First-principles data

## monoclinic ZnTeO<sub>4</sub> (space group P2/c), pressurized to 8 GPa
r²SCAN results
remark: without LO-TO splitting
highest optical phonon frequency at Γ: 828 cm^-1